Computed values

crystal & symmetry & system & functional & remark & binding energy of interstitial I to the vacancy (positive if they attract, without zero-point energy) [eV] & binding energy of interstitial I to the vacancy (positive if they attract, with zero-point energy) [eV] \\
\hline
ruthenium monosilicide (RuSi) & Pm-3m, No. 221 & one I atom captured by the Ru monovacancy, I next to 8 Si and 6 Ru & DFT (r2SCAN) & not checked against measurements; the small cell strains the interstitial, raising its energy & 4.86 & 4.86 \\